rSCAN run on Hf₃Se₅S (space group P31m), atomically thin sheet, thickness of 2 layers finished: E_vac − E_CBM = 5.05 eV
DFT (PBEsol) run on V₂MnFe (space group P4/mmm), neutral antisite iron on the vanadium sublattice, 32-atom simulation cell finished: mean density of states in a window of roughly ±0.4 eV centred on EF = 0.854 states/eV per atom, spin polarisation of the electronic states near the Fermi level = 20.45 %, total spin magnetic moment of the cell = 6.935 Bohr magnetons, maximum local spin moment = 2.508 Bohr magnetons
DFT (PBE) run on HfC, slab cut parallel to the (001) plane, thickness t ≈ 9 Å finished: vacuum work function = 3.92 eV
r2SCAN meta-GGA run on LaCuOSe (space group P4/nmm), neutral lanthanum vacancy, pure-element reservoirs, 32-atom supercell finished: defect formation energy = 9.21 eV
PET-OMat-S (machine-learned potential) run on InGaSc₂Al₂N₆ (space group Cm) finished: bulk modulus B = 151 GPa
PBE+D3(BJ) run on wurtzite CdS(112̄0), 10.3 Å thick film (remark: doubtful: it includes the strain energy of another functional's geometry) finished: surface energy per unit area = 0.53 J m-2
r2SCAN meta-GGA run on Fe2P-type Pt2Ge (space group P-62m) finished: mean density of states in a window of roughly ±0.4 eV centred on EF = 0.209 states/eV per atom
DFT (PBE) run on Ti3NbN4 (space group P4/mmm), (110) surface, 4.3 Å film finished: mean density of states in a window of roughly ±0.2 eV centred on EF = 0.627 states/eV per atom